First-principles data

compound & space group & system & theory & remark & result \\
\hline
CrMn3Ni2 & Amm2 & +1.6% biaxial strain in the (001) plane & PET-OMAD-S (machine-learned potential) & - & V/N 10.6 Å³ per atom \\
Sc3CuPt & P2/m & - & PBEsol & - & theoretical bandgap 0.00 eV \\
CoIrAl & F-43m & - & PBEsol+DMFT & - & largest persistent d-electron local moment in the paramagnet 1.669 Bohr magnetons; largest unscreened (instantaneous) d-shell local moment 1.936 Bohr magnetons; quasiparticle mass enhancement 6.279 \\
ZnSnBi2 & Pmmn & -1% uniaxial strain along [001] & r2SCAN & - & V/N 27.4 Å³ per atom \\
MnGa4 & Im-3m & +4.5% shear strain between [110] and [001] & HISS & not the ground state; doubtful & strain energy 4.617 meV/atom; shear stress τ 1.694 GPa \\
In₈N₃As₄Sb & P3m1, no. 156 & - & PET-OMAD-S (machine-learned potential) & - & E_form 0.12 eV/atom \\
SnHg₃Se₃Te & Amm2, no. 38 & - & r2SCAN & - & E_form -0.18 eV/atom \\
PbMn₃ & Pm3̄m, no. 221 & - & r2SCAN & not the ground state; doubtful & Debye temperature from elastic constants 224.2 K \\